formula, space group, system, method, remark, result, experiment
Pd3Cd, "Pm-3m, No. 221", -, mBEEF, -, DOS within ~0.4 eV of EF 0.833 states/eV per atom, -
Au4Ga3Sb3, "P3m1, No. 156", "In atom occupying an Au lattice site (site 3 of 4), on 1 of 12 sublattice sites", HISS, -, DOS within ~0.4 eV of EF 0.300 states/eV per atom, -
Hf4W2Al5Sn, "P2/m, No. 10", distant dopant pair, optB88-vdW, -, DOS within ~0.4 eV of EF 0.630 states/eV per atom, -
Nb2CSSe, -, "neutral Se vacancy in a sheet, 35-atom supercell", r²SCAN+rVV10+SOC, -, DOS within ~0.4 eV of EF 0.289 states/eV per atom, -
Y5Pd4Ga, "P4/mmm, No. 123", "neutral Y vacancy (site 1 of 3), 40-atom supercell", DFT-PBEsol, -, DOS within ~0.4 eV of EF 0.610 states/eV per atom, -
AgAl5, "P-3m1, No. 164", -, r²SCAN+rVV10, -, DOS within ~0.4 eV of EF 0.361 states/eV per atom, -
TaIr3, "R-3m, No. 166", "Nb atom occupying a Ta lattice site (site 1 of 2), on 1 of 12 sublattice sites", DFT (LDA), -, DOS within ~0.4 eV of EF 0.424 states/eV per atom, -
Au12CuIn3, "P4/mmm, No. 123", "neutral In vacancy (site 2 of 2), 32-atom supercell", DFT-r2SCAN, -, DOS within ~0.4 eV of EF 0.294 states/eV per atom, -
LaNiN, P42/mmc, "Pd substituting for Ni, 12.5% Pd", MS0, -, DOS within ~0.4 eV of EF 0.340 states/eV per atom, -
UBi2, "P4/nmm, No. 129", -, PBEsol+SOC, not the ground state, DOS within ~0.4 eV of EF 1.779 states/eV per atom; largest single-site spin moment (m_max) 1.551 μ_B; largest magnitude of the atomic orbital moment μL 2.912 μ_B, "ordered moment 2.1 μB (Cu2Sb type, for U, neutron diffraction)"
Y2Pt3NiGe4, "C222, No. 21", "La atom occupying an Y lattice site, on 1 of 6 sublattice sites", DFT-PBEsol, -, DOS within ~0.4 eV of EF 0.542 states/eV per atom, -
IrGe4, "P3121, No. 152", "Re atom occupying an Ir lattice site, on 1 of 6 sublattice sites", DFT-r2SCAN, -, DOS within ~0.4 eV of EF 0.287 states/eV per atom, -